Simulation summary

crystal  space group  case  method  remark  result  expt.
MgNb2O4(011) surface  Pnnm, orthorhombic  -  r2SCAN+rVV10  -  surface energy per unit area 2.09 J/m²  -
W4P3Te2  R3m, rhombohedral  -  r2SCAN+D4  -  magnetic moment per atom 0.00 μB per atom  -
Al2BiP  I-42d, tetragonal  -  r2SCAN+rVV10  -  density 4.81 g cm⁻³; E_compound − E_competing phases 66 meV per atom; cohesive energy of the solid 3.69 eV/atom  -
vanadium difluoride  P-3m1, trigonal  scheme: MBD-FI, parts: layers  HSE06+TS (on r2SCAN+U+rVV10's structures, with its gain from restacking)  -  HSE06 exfoliation energy E_exf with TS dispersion correction 34.9 meV/Å²  -
Co5GaB2  I4/mcm, tetragonal  -  r2SCAN meta-GGA  -  atomic volume 9.6 Å³ per atom  -
RbSb3Se5  P21/c, monoclinic  -  r2SCAN+rVV10  -  shear modulus μ 11 GPa; tensile modulus 28 GPa  -
Bi2PoO2  I4/mmm, tetragonal  -  r2SCAN meta-GGA  -  bulk modulus B 75 GPa  -
bismuth pyrotitanate  Cc, monoclinic  -  r2SCANh  without LO-TO splitting  ω_max(Γ) 826 1/cm  -
Ag2MgF8  P21/c, monoclinic  -  r2SCAN meta-GGA  -  shear modulus μ 18 GPa; tensile modulus 45 GPa  -
ZnSn3O4  Fm-3m, cubic  -  HSE06 hybrid DFT  -  calculated Eg 1.15 eV  -
La6MoO12  R-3  -  perturbation theory (r2SCAN)  -  clamped-ion permittivity ε∞ used for AMSET transport calculations 4.6  -
O-form phosphoric anhydride  -  -  HSE06 hybrid DFT  -  formation energy from the elements -2.04 eV/atom  formation enthalpy -3096 kJ/mol for P4O10 (orthorhombic, 298 K)